Computed values

r²SCAN + T-matrix and Boltzmann transport predicts that interstitial Mg (Mgᵢ) in monoclinic hafnium dioxide (charge +2, no free-carrier scattering, 1e20 defects/cm³, 300 K, relaxation-time approximation) (remark: this method missed its lab check on dopants that give free carriers; the defect's scattering is probably a little low; the host's anharmonic force constants fit less well than usual) has a phonon frequency (below which 50% of the heat is carried) of 2.1 THz and a phonon mean free path (below which 50% of the heat is carried) of 41 nm.
r²SCAN + T-matrix and Boltzmann transport predicts that a K-on-C substitution (K_C) in 4H-carborundum in P6₃mc (4H polytype, hexagonal (h) C site, charge +1, 2 unpaired electrons, no free-carrier scattering, 1e20 defects/cm³, 300 K, relaxation-time approximation) (remark: this method missed its lab check on dopants that give free carriers; the defect's scattering is probably a little low; leaves out scattering by the defect's spin or reorientation) has a phonon frequency (below which 50% of the heat is carried) of 2.5 THz and a phonon mean free path (below which 50% of the heat is carried) of 1700 nm.
HSE06 (partly with r²SCAN force constants) + T-matrix and Boltzmann transport predicts that Er on In's site in bixbyite In2O3 in Ia-3 (C2-symmetric In site, charge +2, no free-carrier scattering, 1e20 defects/cm³, 300 K, relaxation-time approximation) (remark: the same calculation in r2SCAN missed its lab check on dopants that give free carriers; the defect's scattering is probably a little low) has a phonon frequency (below which 50% of the heat is carried) of 1.3 THz and a phonon mean free path (below which 50% of the heat is carried) of 140 nm.
PBEsol (partly with r²SCAN force constants) + T-matrix and Boltzmann transport gives Se on Si's site in diamond cubic Si in Fd-3m (neutral, 1e20 defects/cm³, 300 K, relaxation-time approximation) (remark: the same calculation in r2SCAN missed its lab check; rough, as its electronic state depends on the k-points; the force constants are rough; sensitive to a small gap between the defect's levels) a phonon frequency (below which 50% of the heat is carried) of 1.3 THz and a phonon mean free path (below which 50% of the heat is carried) of 1500 nm.
r²SCAN + T-matrix and Boltzmann transport gives interstitial Fe (Feᵢ) in aluminium nitride (charge +3, 1 unpaired electron, no free-carrier scattering, 1e20 defects/cm³, 300 K, relaxation-time approximation) (remark: this method missed its lab check on dopants that give free carriers; the defect's scattering is probably a little low; leaves out scattering by the defect's spin or reorientation) a phonon frequency (below which 50% of the heat is carried) of 3.2 THz and a phonon mean free path (below which 50% of the heat is carried) of 600 nm.
HSE06 (partly with r²SCAN force constants) + T-matrix and Boltzmann transport predicts that a Ta-on-Al substitution (Ta_Al) in aluminium arsenide (charge +2, no free-carrier scattering, 1e20 defects/cm³, 300 K, relaxation-time approximation) (remark: the same calculation in r2SCAN missed its lab check on dopants that give free carriers; the defect's scattering is probably a little low; from a small supercell, whose images affect the defect strongly) has a phonon frequency (below which 50% of the heat is carried) of 1.6 THz and a phonon mean free path (below which 50% of the heat is carried) of 77 nm.
r²SCAN + T-matrix and Boltzmann transport predicts that an Au-on-Ge substitution (Au_Ge) in zinc-blende Ge₀.₅Si₀.₅ (ordered model, charge +1, no free-carrier scattering, 1e20 defects/cm³, 300 K, relaxation-time approximation) (remark: this method missed its lab check on dopants that give free carriers; rough, as its electronic state depends on the k-points; the real, disordered material conducts heat much less well) has a phonon frequency (below which 50% of the heat is carried) of 3.1 THz and a phonon mean free path (below which 50% of the heat is carried) of 35 nm.
HSE06 (partly with r²SCAN force constants) + T-matrix and Boltzmann transport gives interstitial Al (Alᵢ) in IGZO in R3m (ordered model, charge +3, no free-carrier scattering, 1e20 defects/cm³, 300 K, relaxation-time approximation) (remark: the same calculation in r2SCAN missed its lab check on dopants that give free carriers; the defect's scattering is probably a little low; the real, disordered material conducts heat much less well) a phonon frequency (below which 50% of the heat is carried) of 1.2 THz and a phonon mean free path (below which 50% of the heat is carried) of 290 nm.